According to r²SCAN+rVV10, C20H42S2 [P-1] has an average Bader volume of C of 8.1 Å³, an average Bader volume of H of 6.4 Å³ and an average Bader volume of S of 26.6 Å³.
According to r²SCAN, CaRh2GaSi [I4mm] has an average Bader volume of Ca of 13.3 Å³, an average Bader volume of Rh of 20.8 Å³, an average Bader volume of Ga of 16.9 Å³ and an average Bader volume of Si of 15.0 Å³.
At the r²SCAN+U level, CuTa2(P2O7)3 [P2_1/c] shows an average Bader volume of Cu of 8.8 Å³, an average Bader volume of Ta of 8.9 Å³, an average Bader volume of P of 2.8 Å³ and an average Bader volume of O of 16.2 Å³.
According to r²SCAN, Li2PaPuSe4 [P2/m] has an average Bader volume of Li of 4.1 Å³, an average Bader volume of Pa of 22.0 Å³, an average Bader volume of Pu of 21.8 Å³ and an average Bader volume of Se of 35.2 Å³.